Task: estimate the r2SCAN-D4//rev-vdW-DF2 result for gaseous Nb2Cl10 in the saturated vapor over solid Nb2Cl10 (molecular crystal, space group C2/m, 3 formula units per primitive cell) (remark: the same calculation in rev-vdW-DF2 missed its lab check on differences between like compounds; melting and decomposition are ignored).
Answer: mole fraction (at the temperature where the vapor pressure is 1 Torr) 0.00016

Task: estimate the rev-vdW-DF2 result for gaseous InC12H27O3 in the saturated vapor over solid In2(OtBu)6 (molecular crystal, space group P-1, 1 formula unit per primitive cell, an ordered model of a disordered crystal) (remark: this method missed its lab check on differences between like compounds; melting and decomposition are ignored; this method overstates metal-organics' vapor pressures, on average over tenfold; a very soft mode may overstate the entropy and pressure; this functional's sublimation energies depend on the pseudopotentials).
Answer: mole fraction (at the temperature where the vapor pressure is 1 Torr) 1.7e-05

Task: estimate the rev-vdW-DF2 result for gaseous GaBr3 in the saturated vapor over solid Ga2Br6 (molecular crystal, SG P21/c, 2 f.u./primitive cell) (remark: this method missed its lab check on differences between like compounds; melting and decomposition are ignored; a very soft mode may overstate the entropy and pressure; this functional's sublimation energies depend on the pseudopotentials).
Answer: mole fraction (at the temperature where the vapor pressure is 1 Torr) 0.34

Task: estimate the rev-vdW-DF2 result for gaseous Zr2(C6H18N4Si)2(NMe2)4 in the saturated vapor over solid Zr2(C6H18N4Si)2(NMe2)4 (C6H18N4Si has SMILES CN(C)[Si]([N-2])(N(C)C)N(C)C) (molecular crystal, SG C2/c, 2 f.u./primitive cell) (remark: this method missed its lab check on differences between like compounds; melting and decomposition are ignored; this method overstates metal-organics' vapor pressures, on average over tenfold; this functional's sublimation energies depend on the pseudopotentials).
Answer: mole fraction (at the temperature where the vapor pressure is 1 Torr) 1

Task: estimate the r2SCAN+rVV10//rev-vdW-DF2 result for gaseous CdCl2 in the saturated vapor over solid CdCl2 (layered structure, space group R-3m, 1 formula unit per primitive cell) (remark: the same calculation in rev-vdW-DF2 missed its lab check on differences between like compounds; melting and decomposition are ignored).
Answer: mole fraction (at the temperature where the vapor pressure is 1 Torr) 1

Q: What does PBE0-D4//rev-vdW-DF2 give for gaseous Ir4F20 in the saturated vapor over solid Ir4F20 (hypothetical P21/c molecular crystal with 2 formula units in the primitive cell, packing taken from the Rh analog) (remark: the same calculation in rev-vdW-DF2 missed its lab check on differences between like compounds; melting and decomposition are ignored; the crystal's vibrations may need more k-points)?
A: The mole fraction (at the temperature where the vapor pressure is 1 Torr) is 1.

Q: What does rev-vdW-DF2 give for gaseous Zn2Cl4 in the saturated vapor over solid ZnCl2 (framework structure, space group I-42d, 2 formula units per primitive cell) (remark: this method missed its lab check on differences between like compounds; melting and decomposition are ignored; this functional's sublimation energies depend on the pseudopotentials)?
A: The mole fraction (at the temperature where the vapor pressure is 1 Torr) is 0.0028.

Task: estimate the PBE0-D4//rev-vdW-DF2 result for gaseous GaC6H16NO in the saturated vapor over solid Ga2(dmae)2(Me)4 (molecular crystal, space group Pna21, hypothetical packing copied from the In analogue) (remark: the same calculation in rev-vdW-DF2 missed its lab check on differences between like compounds; melting and decomposition are ignored; this method overstates metal-organics' vapor pressures, on average over tenfold).
Answer: mole fraction (at the temperature where the vapor pressure is 1 Torr) 0.027

Q: What does rev-vdW-DF2 give for gaseous MoCl5 in the saturated vapor over solid Mo2Cl10 (molecular crystal, SG C2/m, 3 f.u./primitive cell) (remark: this method missed its lab check on differences between like compounds; melting and decomposition are ignored; the crystal's vibrations may need more k-points; the crystal's electronic state is unsure; this functional's sublimation energies depend on the pseudopotentials)?
A: The mole fraction (at the temperature where the vapor pressure is 1 Torr) is 1.

Q: What does r2SCAN+rVV10//rev-vdW-DF2 give for gaseous TiC9ClH21O3 in the saturated vapor over solid Ti2(OiPr)6Cl2 (crystal of discrete molecules, P43212, 4 f.u. per primitive cell) (remark: the same calculation in rev-vdW-DF2 missed its lab check on differences between like compounds; melting and decomposition are ignored; a very soft mode may overstate the entropy and pressure)?
A: The mole fraction (at the temperature where the vapor pressure is 1 Torr) is 1.

Task: estimate the rev-vdW-DF2 result for gaseous Ga2(mmp)2Cl4 in the saturated vapor over solid Ga2(mmp)2Cl4 (molecular crystal, SG P21/c, 2 f.u./primitive cell) (remark: this method missed its lab check on differences between like compounds; melting and decomposition are ignored; this method overstates metal-organics' vapor pressures, on average over tenfold; this functional's sublimation energies depend on the pseudopotentials).
Answer: mole fraction (at the temperature where the vapor pressure is 1 Torr) 0.95

Q: What does PBE0-D4//rev-vdW-DF2 give for gaseous AlC9F6H16NO2 in the saturated vapor over solid Al2(C7H10F6NO2)2(Me)4 (C7H10F6NO2 has SMILES COCCNCC([O-])(C(F)(F)F)C(F)(F)F) (molecular crystal, space group P21/c, 2 formula units per primitive cell, hypothetical packing copied from the In analogue) (remark: the same calculation in rev-vdW-DF2 missed its lab check on differences between like compounds; melting and decomposition are ignored; this method overstates metal-organics' vapor pressures, on average over tenfold)?
A: The mole fraction (at the temperature where the vapor pressure is 1 Torr) is 1.